C9H17NO6 (P2_1) / r2SCAN + SOC / valence spin splitting 0.00 meV / conduction spin splitting 0.00 meV
ZnTlLiS2 (I-4m2) / r2SCAN + SOC / valence spin splitting 0.00 meV / conduction spin splitting 310 meV / conduction spin splitting coefficient α 0.94 eV Å
V4Pb7O8F18 (P2_1/c) / r2SCAN + SOC / valence spin splitting 0.00 meV / valence spin splitting coefficient α 0.00 eV Å / conduction spin splitting 0.00 meV / conduction spin splitting coefficient α 0.00 eV Å
ReCa3Na3O8 (R-3m) / r2SCAN + SOC / valence spin splitting 0.00 meV / valence spin splitting coefficient α 0.00 eV Å / conduction spin splitting 0.00 meV / conduction spin splitting coefficient α 0.00 eV Å
Sn2Ac2O7 (Fd-3m) / r2SCAN + SOC / valence spin splitting 0.00 meV / valence spin splitting coefficient α 0.00 eV Å / conduction spin splitting 0.00 meV / conduction spin splitting coefficient α 0.00 eV Å
ZnLuRbTe2S (Cmcm) / r2SCAN + SOC / valence spin splitting 0.00 meV / valence spin splitting coefficient α 0.00 eV Å / conduction spin splitting 0.00 meV / conduction spin splitting coefficient α 0.00 eV Å
LaAgSe2 (Pm) / r2SCAN + SOC / valence spin splitting 0.00 meV / conduction spin splitting 0.00 meV / conduction spin splitting coefficient α 0.14 eV Å
RhZnNaF6 (P-31c) / r2SCAN + SOC / valence spin splitting 0.00 meV / valence spin splitting coefficient α 0.00 eV Å / conduction spin splitting 0.00 meV / conduction spin splitting coefficient α 0.00 eV Å
TiGa2BaO6 (C2/c) / r2SCAN + SOC / valence spin splitting 0.00 meV / valence spin splitting coefficient α 0.00 eV Å / conduction spin splitting 0.00 meV / conduction spin splitting coefficient α 0.00 eV Å
AuRbSe2 (Cmcm) / r2SCAN + SOC / valence spin splitting 0.00 meV / valence spin splitting coefficient α 0.00 eV Å / conduction spin splitting 0.00 meV / conduction spin splitting coefficient α 0.00 eV Å
SnGe2Br6 (P-3m1) / r2SCAN + SOC / valence spin splitting 0.00 meV / valence spin splitting coefficient α 0.00 eV Å / conduction spin splitting 0.00 meV / conduction spin splitting coefficient α 0.00 eV Å
KCoSnO4 (P2/m) / r2SCAN + SOC / valence spin splitting 0.00 meV / valence spin splitting coefficient α 0.00 eV Å / conduction spin splitting 0.00 meV / conduction spin splitting coefficient α 0.00 eV Å
RhBi2NaO6 (R3) / r2SCAN + SOC / valence spin splitting 91 meV / conduction spin splitting 66 meV / conduction spin splitting coefficient α 0.30 eV Å
C15H14O5 (P2_1) / r2SCAN + SOC / valence spin splitting 0.00 meV / conduction spin splitting 0.00 meV
RbNaSc2Cl8 (R-3) / r2SCAN + SOC / valence spin splitting 0.00 meV / valence spin splitting coefficient α 0.00 eV Å / conduction spin splitting 0.00 meV / conduction spin splitting coefficient α 0.00 eV Å
C4H7NO5 (P212121) / r2SCAN + SOC / valence spin splitting 0.00 meV / conduction spin splitting 0.00 meV
C16H16N6 (P21/c) / r2SCAN + SOC / valence spin splitting 0.00 meV / valence spin splitting coefficient α 0.00 eV Å / conduction spin splitting 0.00 meV / conduction spin splitting coefficient α 0.00 eV Å
LuBr3 (lutetium bromide) (C2/m) / r2SCAN + SOC / valence spin splitting 0.00 meV / valence spin splitting coefficient α 0.00 eV Å / conduction spin splitting 0.00 meV / conduction spin splitting coefficient α 0.00 eV Å
BaPdMoO6 (P312) / r2SCAN + SOC / valence spin splitting 130 meV / conduction spin splitting 4 meV
InBiPbCl6 (P-31c) / r2SCAN + SOC / valence spin splitting 0.00 meV / valence spin splitting coefficient α 0.00 eV Å / conduction spin splitting 0.00 meV / conduction spin splitting coefficient α 0.00 eV Å
In2NaK3Br6 (C2/m) / r2SCAN + SOC / valence spin splitting 0.00 meV / valence spin splitting coefficient α 0.00 eV Å / conduction spin splitting 0.00 meV / conduction spin splitting coefficient α 0.00 eV Å
C6H6N2O (P2_1/c) / r2SCAN + SOC / valence spin splitting 0.00 meV / valence spin splitting coefficient α 0.00 eV Å / conduction spin splitting 0.00 meV / conduction spin splitting coefficient α 0.00 eV Å
Na2ZnSbH (P21/m) / r2SCAN + SOC / valence spin splitting 0.00 meV / valence spin splitting coefficient α 0.00 eV Å / conduction spin splitting 0.00 meV / conduction spin splitting coefficient α 0.00 eV Å
Rb2IClF6 (P1) / r2SCAN + SOC / valence spin splitting 11 meV / conduction spin splitting 200 meV
IrNbSe4 (Pmn2_1) / r2SCAN + SOC / valence spin splitting 38 meV / valence spin splitting coefficient α 0.38 eV Å / conduction spin splitting 26 meV / conduction spin splitting coefficient α 0.31 eV Å
InVO4 (indium vanadate) (C2/m) / r2SCAN + SOC / valence spin splitting 0.00 meV / valence spin splitting coefficient α 0.00 eV Å / conduction spin splitting 0.00 meV / conduction spin splitting coefficient α 0.00 eV Å
AlTeBr (P2_1/c) / r2SCAN + SOC / valence spin splitting 0.00 meV / valence spin splitting coefficient α 0.00 eV Å / conduction spin splitting 0.00 meV / conduction spin splitting coefficient α 0.00 eV Å
SrNiF6 (R-3m) / r2SCAN + SOC / valence spin splitting 0.00 meV / valence spin splitting coefficient α 0.00 eV Å / conduction spin splitting 0.00 meV / conduction spin splitting coefficient α 0.00 eV Å
Zr6K2O13 (C2/m) / r2SCAN + SOC / valence spin splitting 0.00 meV / valence spin splitting coefficient α 0.00 eV Å / conduction spin splitting 0.00 meV / conduction spin splitting coefficient α 0.00 eV Å
PdAgRbCl6 (P312) / r2SCAN + SOC / valence spin splitting 35 meV / conduction spin splitting 0.00 meV
Ca5MgBr12 (C2/m) / r2SCAN + SOC / valence spin splitting 0.00 meV / valence spin splitting coefficient α 0.00 eV Å / conduction spin splitting 0.00 meV / conduction spin splitting coefficient α 0.00 eV Å
C19H16O3 (P-1) / r2SCAN + SOC / valence spin splitting 0.00 meV / valence spin splitting coefficient α 0.00 eV Å / conduction spin splitting 0.00 meV / conduction spin splitting coefficient α 0.00 eV Å